First-principles data

Within ωB97M-V//r2SCAN+rVV10, the reaction SiHCl3(g) → SiCl3* + H* (dissociative adsorption; SiCl3 goes to the Si atom and H to the Ge atom) at the two atoms of one dimer (bare Si and bare Ge) on H-terminated Si(001)-(2×1) except at the reaction site (slab model with a 2.36 nm² lateral cell) (remark: r2SCAN+rVV10 missed its lab check on barriers) is found to have an activation barrier relative to the adsorbed state of 0.79 eV, an ETS relative to separated reactants of 0.26 eV, a reverse barrier of 2.61 eV and an Ea,overall (largest energy increase from any state to a later one) of 0.79 eV.